DFT results

compound, symmetry, system, functional, remark, principal ⁶⁹Ga hyperfine value (smallest in size) [MHz], principal ⁶⁹Ga hyperfine value (middle in size) [MHz], principal ⁶⁹Ga hyperfine value (largest in size) [MHz]
β-Ga2O3, C2/m, "Al on Ga's site next to Be on Ga's site, charge 0, spin 1/2, on the Ga site with 4 O at a mean 1.84 Å and the Ga site with 6 O at a mean 2.00 Å, about C1 symmetry, nucleus: Ga with 6 O at 1.94 to 2.09 Å, 4.2 Å from the atom with the most spin", HSE06 hybrid DFT, the isotropic part lacks core polarization, -2.73, -3.32, -3.50